DFT results

Mo(110)/a-Al<sub>2</sub>O<sub>3</sub>/Mo(110) MIM structure with 6.2 added oxygen atoms per nm², model's 2 Mo atoms bonded to four Mo and three O in the electrode in a stack by PBEsol on r2SCAN geometries (remark: atoms' shifts narrowly missed their lab check; one small model of the interface; the stack has a lower, rebuilt form) => mean ΔE<sub>B</sub>(Mo 3d) (initial state, relative to the electrode-interior mean) 0.56 eV, minimum initial-state Mo 3d core-level shift relative to the mean line inside the electrode 0.56 eV, upper end of the range of initial-state Mo 3d XPS shifts relative to the mean line within the electrode 0.57 eV